formula	symmetry	system	theory	remark	result
Cs2CaCdI6	-	(10-10) surface slab, thickness ≈ 7 Å, Br substituted for the outermost I	DFT (r2SCAN)	-	IP 5.60 eV
monoclinic ordered FeCoSi0.75Ge0.25	#6	-	PET-OMat-S (machine-learned potential)	-	heat of formation -0.33 eV per atom
tetragonal TiAl3	#139	Al-site Ta (Ta_Al) (site 5 of 5), 4.17% Ta-doped	DFT (r2SCAN)	-	a-axis length 3.877 Å; length of lattice vector c 33.53 Å; average distance from the dopant site to its 12 nearest neighbors 2.818 Å; ΔV/V (per-atom volumes) 0.994 %
tetragonal CsAlTe2	#140	Al-site Si (Si_Al), site fraction 1/8	DFT-PBEsol	doubtful: the moment doesn't fit the electron count, so bands are partly filled on this k-mesh	M_tot per cell 0.788 Bohr magnetons; largest local spin magnetic moment μ_spin 0.111 Bohr magnetons